With DFT-r2SCAN, we obtain for the Ge_Al-Ge_Al associate in α-Al2O3 (charge 0, atom: Ge with 6 O at 2.04 to 2.39 Å, part of the defect) a Ge Bader charge q (ground state) of 1.37 e.
With r2SCAN on r2SCAN+rVV10 geometries, we obtain for a surface Ge atom (bonded to 3 Ge, and to Zr of the adsorbate; 0.4 Å below the adsorbate-free surface's top heavy atom) beside the adsorbed product of the step ZrCp(NMe2)3 → Zr(C5H5)(NMe2)2* + NMe2* on clean Ge(100)-p(2×2) with buckled dimers (adsorbed at a surface density of 0.78 × 10¹⁴ per cm²) (remark: the product may have lower forms) a ground-state q_Bader(Ge) of -0.31 e and a q_Bader(Ge) with the core hole (hole charge included) of -0.58 e.
With DFT-r2SCAN, we obtain for Ge on Al's site next to Hf on Al's site in wurtzite AlN (P63mc) (charge -2, atom: Ge with 3 N at 2.01 to 2.14 Å and 1 Hf at 2.47 Å, part of the defect) a Ge Bader charge q (ground state) of 0.43 e.